Simulation summary

Task: estimate the r²SCAN+D4 result for a (0001) film of gallium (Ga) (thickness ≈ 12 Å, In substituted for the outermost Ga) (remark: doubtful).
Answer: density of states within about 0.2 eV of the Fermi level 0.524 states/eV per atom

Task: estimate the r²SCAN result for CuPt-ordered GaAs$_{0.5}$Sb$_{0.5}$ (remark: doubtful).
Answer: density of states within about 0.2 eV of the Fermi level 0.015 states/eV per atom

Q: What does PBEsol+SOC give for B1 cadmium oxide (110) (5.0 Å thick film)?
A: The density of states within about 0.2 eV of the Fermi level is 0.367 states/eV per atom.

Task: estimate the GGA-PBE result for the (010) surface of PtNiGe2 in P21/m (7.2 Å film).
Answer: density of states within about 0.2 eV of the Fermi level 0.518 states/eV per atom

Q: What does r²SCAN give for In$_{3}$Ni$_{2}$ (10$\bar{1}$0) in P$\bar{3}$m1 (3.8 Å thick film)?
A: The density of states within about 0.2 eV of the Fermi level is 0.862 states/eV per atom.

Task: estimate the r²SCAN+D3(BJ) result for rock-salt tin arsenide (001) in Fm$\bar{3}$m (17.1 Å thick film) (remark: doubtful).
Answer: density of states within about 0.2 eV of the Fermi level 0.463 states/eV per atom

Q: What does GGA-PBE give for the (110) surface of AuGa2 in Fm-3m (11.0 Å film) (remark: doubtful)?
A: The density of states within about 0.2 eV of the Fermi level is 0.373 states/eV per atom.

Task: estimate the GGA-PBEsol result for IrRe$_{3}$ (100) in I4/mmm (5.8 Å thick film).
Answer: density of states within about 0.2 eV of the Fermi level 1.315 states/eV per atom

Task: estimate the vdW-DF-cx result for Hf3SSe2Te3 in Cm.
Answer: density of states within about 0.2 eV of the Fermi level 0.187 states/eV per atom

Q: What does GGA-PBE give for D023 zirconium trialuminide (100) in I4/mmm (6.0 Å thick film)?
A: The density of states within about 0.2 eV of the Fermi level is 0.691 states/eV per atom.

Q: What does PBE+D3(BJ) give for a sheet of CeLaTe$_{6}$ in Amm2 (1 monolayer) (remark: doubtful)?
A: The density of states within about 0.2 eV of the Fermi level is 0.819 states/eV per atom and the spin polarisation near the Fermi level is 60.48 %.

Task: estimate the GGA-PBE result for TiFeSb4 in I422.
Answer: density of states within about 0.2 eV of the Fermi level 0.691 states/eV per atom, spin polarisation near the Fermi level -27.28 % and largest spin moment on one atom 2.413 μB